With B2GP-PLYP-D3(BJ)//ωB97X-D3(BJ), we obtain for the dissociative attachment process e + CoCl2(NH2) → Cl + CoCl(NH2)⁻ in the gas phase (remark: not checked against measurements; an electronic state is unsure; spin-contaminated) a thermodynamic threshold (T = 0 K) of 0.23 eV.
Calculations on an O vacancy holding two H in amorphous In-Ga oxide (In:Ga = 1:1) (mean over sites) with DD-PBE0 (remark: a learned potential made the glass; not checked against measurements) yield a lowest single-hop activation energy Ea for hydroxyl formation by one of two metal-bound H, the other staying on a metal (charge 0) of 1.38 eV and a ΔE‡ of the lowest-barrier H hop among metals, defect charge 0 of 1.18 eV.
Calculations on bis(ethylcyclopentadienyl)ruthenium adsorbed on a full inhibitor layer of trimethoxy(phenyl)silane (bound by SiPh(OMe)3 + H* → SiC8H11O2* + CH4O; 2.1 per nm²) on amorphous SiO2 with 4.1 OH per nm² (1.45 nm² cell) with transition-state theory on optB88-vdW//r2SCAN+rVV10 (remark: not checked against measurements; one patch of a glass that a learned potential made; the slab has a lower form; with estimated vibrations) yield an activation energy for molecular desorption from the Arrhenius equation at 250 °C of 0.85 eV, a decadic logarithm of the molecular desorption rate constant in s⁻¹ at 150 °C of 8.1, a decadic logarithm of the molecular desorption rate constant in s⁻¹ at 250 °C of 10.0 and a decadic logarithm of the molecular desorption rate constant in s⁻¹ at 350 °C of 11.3.
Calculations on Si on N's site in wurtzite AlN (P63mc) (charge 0, spin 1/2, about C1 symmetry, nucleus: Si with 4 Al at 2.22 to 2.27 Å, part of the defect and with the most spin) with HSE06 yield a spin density integrated over the atom's Voronoi cell of 0.467 electrons, a s-projected spin magnetization within the atom's PAW sphere of 0.004 electrons, a p-orbital spin population in the atom's PAW sphere of 0.221 electrons and a d-orbital spin population in the atom's PAW sphere of 0.006 electrons.
With RPBE//rev-vdW-DF2, we obtain for SiHF2/Ir(211) (remark: the same calculation in rev-vdW-DF2 missed its lab check) a reaction energy to form it from the gases HF, SiH4 and H2 of -3.12 eV.
Calculations on an isolated pair of neutral O and Te atoms (lowest electronic state found, relative to the separate atoms) with scalar-relativistic LDA (remark: not checked against measurements) yield a V(r = 1.1 Å) of 37.04 eV, a V(r = 1.2 Å) of 18.97 eV, a V(r = 1.3 Å) of 7.884 eV, a V(r = 1.4 Å) of 1.273 eV, a V(r = 1.5 Å) of -2.523 eV and a V(r = 1.6 Å) of -4.567 eV.
Calculations on an extra H atom at an interstitial site in an m-HfO2(010) stack between TiN(001) electrodes, O-enriched by 7.5 per nm² (monoclinic HfO2 side of interface 1, 6.6 Å from the outer electrode plane, sheet density 9.4×10¹³ cm⁻²) with HSE06 (remark: one site in one model) yield a q at EF of the electrode of 1 e, a number of electrons transferred from the defect to the electrode (Bader) of 0.38, a shortest bond length of the H atom, to O of 0.970 Å and a Bader charge of the H atom of 0.59 e.
With PBEsol, we obtain for wurtzite AlN with Li on 4.17% of the cation sites and Ta on 4.17% of the cation sites (stress-free, one quasi-random Al44Li2Ta2N48 cell, single domain) (remark: the same calculation in r2SCAN+rVV10 missed its lab check) a d33 of 8.6 pm/V, a d31 of -3.3 pm/V, a d15 of -3.1 pm/V and a piezoelectric strain coefficient d33,f of a laterally clamped film, along c of 6.20 pm/V.
Calculations on the gas-phase reaction e + IrCl2Br → IrClBr + Cl⁺ + 2e with CCSD(T)//ωB97X-D3(BJ) (remark: not checked against measurements) yield a thermodynamic threshold (T = 0 K) of 15.38 eV.
Calculations on the 12 O atoms (those within 4 Å of the defect) at an O vacancy holding one H (charge -1; as H on metal; the missing O was bonded to 4 Zn; nearest metals Zn at 1.8 Å, Zn at 1.9 Å, Zn at 2.2 Å, Zn at 2.8 Å and Zn at 3.4 Å) in amorphous indium zinc oxide with an atomic In:Zn ratio of 1:5 with r2SCAN (remark: not checked against measurements; a learned potential made the glass; it may ionize in a larger cell; metals trap two of the electrons, and in HSE06 such forms are almost never as stable as charge +1; without the cell's charged background, about 0.2 eV higher per unit of positive charge) yield an average initial-state O 1s core-level binding energy shift relative to the same atoms in the defect-free structure of -0.02 eV.
Calculations on the reaction AlH(Me-amd)* → Al(Me-amd)* + H* on Al/Ir-terminated IrAl(110) (Me-amd: N,N'-dimethylacetamidinate) with RPBE//rev-vdW-DF2 (remark: this method puts whole depositions too far uphill; a bond is so stretched that an adsorbate may be little more than its pieces) yield an energy of reaction with all species adsorbed separately of -0.03 eV.
With r2SCAN+rVV10, we obtain for a 2-atom Rh cluster on bare β-Si3N4(0001) (lowest flat-lying form) (remark: the surface is metastable, as it has a lower form) a closest Rh···Rh contact within the cluster of 2.51 Å, a shortest interatomic distance to N in the surface of 1.94 Å, a Σq_Bader over the cluster atoms of 0.08 e, a net spin magnetization of the cluster by Hirshfeld partitioning of 1.5 μ_B and an E_adh, frozen free-cluster reference (positive = bound) of 8.20 eV.